Calculated properties

aluminum at the Σ7 (321)[1̄11] symmetric tilt grain boundary in fcc copper, X_Cu substitutional at the GB, distance to GB plane 0.5 Å, one X atom per 0.96 nm² / r²SCAN (remark: this method missed its lab check) / E_seg relative to a substitutional site in bulk Cu (negative if bound) -0.10 eV